[HSE06@PBE] Al2AsP in F-43m: calculated band gap = 2.09 eV
[PBE+rVV10L] ordered Sn0.5Ge0.5S in Pmc2_1: calculated band gap = 0.99 eV